DFT results

bare (111)-oriented palladium surface, ordered monolayer of the amine C12H27N (R-NH2 → RNH2*, R = dodecyl), 1-molecule cell, 5.09 molecules/nm² | rev-vdW-DF2 (remark: this kind of calculation missed its lab check; r2SCAN+rVV10's magnetism here may be an artefact) | molecular layer thickness, taken as the vertical distance from the uncoated surface's top atom to the layer's top atom, H not counted 15.3 Å